MACE-MPA-0 (machine-learned potential) run on RbK2TlBr4 (space group P2/m) finished: cell volume per atom = 39.2 Å3/atom
optB86b-vdW run on Sb2S2Te (space group R-3m) finished: cell volume per atom = 26.9 Å3/atom